Computed values

TiIrSi in Pnma was studied in anisotropic Eliashberg theory in PBEsol, where its T$_{c}$ (aniso. Eliashberg) equals 5.6 K. Within anisotropic Eliashberg theory in PBEsol, cubic ordered RaSr$_{0.5}$Ca$_{0.5}$ in F$\bar{4}$3m, no. 216 is found to have a T$_{c}$ (aniso. Eliashberg) of 0.1 K. Within anisotropic Eliashberg theory in PBEsol, tetragonal LaRh$_{2}$Si$_{2}$N in I4/mmm, no. 139 is found to have a T$_{c}$ (aniso. Eliashberg) of 2.3 K. silver subfluoride (Ag2F) in P-3m1 was studied in anisotropic Eliashberg theory in PBEsol, where its T$_{c}$ (aniso. Eliashberg) equals 0.0 K. Measurements on it find a superconducting temperature of 0.066 K (hexagonal). Within anisotropic Eliashberg theory in PBEsol, NiAs-type CoSb in P6$_{3}$/mmc, no. 194 is found to have a T$_{c}$ (aniso. Eliashberg) of 0.0 K. As measured, CoSb (FeSe type, P4/nmm) has a superconducting temperature of 14 K (monolayer film on SrTiO3 substrate, magnetic measurement). LaThBeSi3 in Imm2 was studied in anisotropic Eliashberg theory in PBEsol, where its T$_{c}$ (aniso. Eliashberg) equals 0.0 K. Within anisotropic Eliashberg theory in PBEsol, α-ThSi2-type LaSi$_{2}$ is found to have a T$_{c}$ (aniso. Eliashberg) of 2.2 K. In the lab, it shows a superconducting temperature of 2.3 K (tetragonal). CeRhIn in P-62m was studied in anisotropic Eliashberg theory in PBEsol, where its T$_{c}$ (aniso. Eliashberg) equals 0.0 K. cubic LiCoGa$_{2}$ in Fm$\bar{3}$m, no. 225 was studied in anisotropic Eliashberg theory in PBEsol, where its T$_{c}$ (aniso. Eliashberg) equals 0.4 K. hexagonal HfRh$_{6}$Si$_{4}$ in P$\bar{6}$m2, no. 187 was studied in anisotropic Eliashberg theory in PBEsol, where its T$_{c}$ (aniso. Eliashberg) equals 0.0 K. Within anisotropic Eliashberg theory in PBEsol, C15 HfW2 in Fd-3m is found to have a T$_{c}$ (aniso. Eliashberg) of 0.0 K. orthorhombic Y$_{4}$GaGe$_{3}$ in Pmm2, no. 25 was studied in anisotropic Eliashberg theory in PBEsol, where its T$_{c}$ (aniso. Eliashberg) equals 0.0 K. KBaCu2P2 in P-3m1 was studied in anisotropic Eliashberg theory in PBEsol, where its T$_{c}$ (aniso. Eliashberg) equals 0.0 K. δ-AuSn in P6$_{3}$/mmc, no. 194 was studied in anisotropic Eliashberg theory in PBEsol, where its T$_{c}$ (aniso. Eliashberg) equals 0.5 K. Experiment gives AuSn (P63/mmc) a superconducting temperature of 1.25 K (B8_1).